First-principles data

1. (010)-oriented ordered Sn$_{0.25}$Si$_{0.25}$Ge$_{0.5}$ surface (Pmc2$_{1}$, #26), film thickness: 14.2 Å, termination: H: hybrid DFT (HSE06) ionization potential 4.47 eV
2. (110)-oriented BeS$_{2}$Zn surface (I$\bar{4}$2d, #122), 3.6 Å thin film: DFT-PBEsol ionization potential 6.55 eV
3. (100)-oriented Cu$_{2}$GeS$_{3}$ surface (Imm2, #44), 9.4 Å thin film: hybrid DFT (HSE06) ionization potential 5.81 eV
4. (001)-oriented BrO$_{4}$Tl surface (Pnma, #62), 11.4 Å thin film: DFT (r2SCAN) ionization potential 7.84 eV
5. (001)-oriented CCaO$_{3}$ surface (P$\bar{1}$, #2), 6.2 Å thin film: DFT (LDA) ionization potential 5.89 eV
6. MgCdSTe (R3m), (11-20) surface, 8.6 Å film: hybrid DFT (HSE06) ionization potential 6.01 eV
7. (010)-oriented AlIn$_{2}$Sb$_{3}$ surface (Imm2, #44), 20.3 Å thin film: DFT (LDA) ionization potential 4.78 eV
8. (100)-oriented BeHgS$_{2}$ surface (Pmn2$_{1}$, #31), 7.4 Å thin film: hybrid DFT (HSE06) ionization potential 6.73 eV
9. (100)-oriented ordered HgSe$_{0.5}$Te$_{0.5}$ surface (P$\bar{4}$m2, #115), 15.7 Å thin film: DFT (r2SCAN) ionization potential 5.16 eV
10. (11$\bar{2}$0)-oriented OSiY surface (R$\bar{3}$m, #166), 3.8 Å thin film: HISS ionization potential 3.82 eV
11. SrS3 (P-421m), (100) surface, 6.7 Å film: DFT-PBEsol ionization potential 5.47 eV
12. (11$\bar{2}$0)-oriented PbSSeSn surface (R3m, #160), 10.5 Å thin film: DFT (r2SCAN) (remark: doubtful: the cells may differ in a second way, such as a distortion that only some of them made, so their differences needn't come from the stated change) ionization potential 4.48 eV
13. NaO3Cl (P213), (110) surface, 9.3 Å film: HISS ionization potential 8.20 eV
14. Se$_{2}$V (Cmce, #64), 2D sheet, N = 2 layers: v2-sregTM ionization potential 5.54 eV
15. (010)-oriented Ba$_{3}$Bi$_{4}$Sc$_{2}$ surface (C2/m, #12), 9.9 Å thin film: DFT-PBEsol ionization potential 3.53 eV
16. (010)-oriented Mg$_{2}$Te$_{3}$Zn surface (Cc, #9), 20.1 Å thin film: MVS ionization potential 6.28 eV
17. (100)-oriented ordered Ga$_{0.6}$Al$_{0.4}$As surface (I$\bar{4}$m2, #119), 8.0 Å thin film: DFT (LDA) ionization potential 5.26 eV
18. (11$\bar{2}$0)-oriented F$_{6}$GeTl$_{2}$ surface (P$\bar{3}$m1, #164), 8.7 Å thin film: DFT-PBEsol ionization potential 7.80 eV
19. (010)-oriented ordered In$_{0.4}$Al$_{0.6}$P$_{0.8}$Sb$_{0.2}$ surface (Cm, #8), 8.2 Å thin film: hybrid DFT (HSE06) ionization potential 5.82 eV
20. (11$\bar{2}$0)-oriented ordered Ga$_{0.75}$Al$_{0.25}$P$_{0.75}$Sb$_{0.25}$ surface (R3m, #160), 4.0 Å thin film: DFT (r2SCAN) ionization potential 5.69 eV
21. Bi$_{5}$S$_{3}$SbTe$_{6}$, neutral S monovacancy (site 2 of 3) in a sheet, calculated in a cell of 30 atoms: r²SCAN+D3(BJ)-ATM (remark: doubtful: the cells may differ in a second way, such as a distortion that only some of them made, so their differences needn't come from the stated change) ionization potential 5.13 eV
22. (001)-oriented InMoO$_{4}$ surface (P2$_{1}$/c, #14), 3.6 Å thin film: hybrid DFT (HSE06) ionization potential 6.18 eV
23. (100)-oriented ordered Mg$_{0.4}$Cd$_{0.2}$Zn$_{0.4}$Te surface (I$\bar{4}$m2, #119), 8.9 Å thin film: AM05 ionization potential 5.32 eV
24. CuTa2O6 (Imm2), (100) surface, 5.7 Å film: HSEsol ionization potential 7.72 eV